Computed values

Task: estimate the WC result for rock-salt YSe.
Answer: density of states within about 0.2 eV of the Fermi level 0.490 states/eV per atom and mean Fermi velocity 8.543 10⁵ m/s

Q: What does r2SCAN meta-GGA give for Pd₃Ni₃GeSi₂ (P6̄)?
A: The density of states within about 0.2 eV of the Fermi level is 0.235 states/eV per atom.

Q: What does GGA-PBE give for SrSiN₂ (P4/nmm) (remark: doubtful)?
A: The density of states within about 0.2 eV of the Fermi level is 0.081 states/eV per atom.

Task: estimate the r2SCAN meta-GGA result for HfZrN₂ (P6̄m2).
Answer: density of states within about 0.2 eV of the Fermi level 0.255 states/eV per atom and mean Fermi velocity 4.693 10⁵ m/s

Task: estimate the GGA-PBE result for B2 LiMg (Pm-3m).
Answer: density of states within about 0.2 eV of the Fermi level 0.415 states/eV per atom, mean Fermi velocity 9.209 10⁵ m/s, shear modulus (Hill average) 16.70 GPa, Young's modulus (Hill average) 41.30 GPa, elastic constant C11 35.85 GPa and elastic constant C12 21.29 GPa

Q: What does DFT-LDA give for TiMo (C2/m) (under uniaxial strain of +0.75% in the [001] direction)?
A: The density of states within about 0.2 eV of the Fermi level is 1.358 states/eV per atom, the energy relative to the unstrained cell is 0.278 meV/atom and the uniaxial stress, positive in tension is 1.219 GPa.

Q: What does GGA-PBEsol give for NiH (Fm3̄m) (remark: doubtful)?
A: The density of states within about 0.2 eV of the Fermi level is 0.392 states/eV per atom.

When LaMnO3 (orthorhombic, Pnma) is measured, the ordered moment is 3.7 μB (for Mn, 4.2 K).
Task: estimate the GGA-PBE result for LaMnO3 (Pm-3m).
Answer: density of states within about 0.2 eV of the Fermi level 0.236 states/eV per atom, spin polarisation near the Fermi level -25.21 % and largest spin moment on one atom 3.312 μB

Q: What does DFT-LDA give for TaMoS₄ (P6̄m2)?
A: The density of states within about 0.2 eV of the Fermi level is 0.396 states/eV per atom.

As measured, Cr (Im-3m) has a shear modulus of 115.4 GPa, a Young's modulus of 279 GPa (300 K, bulk), a C11 of 346 GPa (single crystal) and a C12 of 67 GPa (bcc).
Q: What does r2SCAN meta-GGA give for alpha-Cr (remark: doubtful)?
A: The density of states within about 0.2 eV of the Fermi level is 0.616 states/eV per atom, the mean Fermi velocity is 5.670 10⁵ m/s, the shear modulus (Hill average) is 130.8 GPa, the Young's modulus (Hill average) is 340.4 GPa, the elastic constant C11 is 549.0 GPa and the elastic constant C12 is 153.3 GPa.

Q: What does r2SCAN meta-GGA give for ReMoS2Se2 (P3m1)?
A: The density of states within about 0.2 eV of the Fermi level is 0.474 states/eV per atom.

Q: What does DFT-LDA give for NbTa₃Si₄ (Pmmm)?
A: The density of states within about 0.2 eV of the Fermi level is 0.417 states/eV per atom.